a-HfO2 slab with 6.7 surface OH per nm², reaction O-[C4H12NSi]* + Hf(NEtMe)4 → O-Hf(NEtMe)3* + [C4H12NSi]NEtMe (Hf(NEtMe)4 = tetrakis(ethylmethylamido)hafnium) at a full inhibitor layer of bis(dimethylamino)dimethylsilane (bound by SiMe2(NMe2)2 + H* → SiC4H12N* + C2H7N; 1.7 per nm²), 10 Pa gas pressure, 1.19 nm² cell; transition-state theory on rev-vdW-DF2//r²SCAN+rVV10 (remark: not checked against measurements; a higher saddle may lie on the way; from a constrained structure, not a true saddle; one patch of a glass that a learned potential made; other bonds change too; the true top may be higher; with estimated vibrations); log10 of the forward rate constant from the adsorbed state (s⁻¹) at 250 °C: -7.2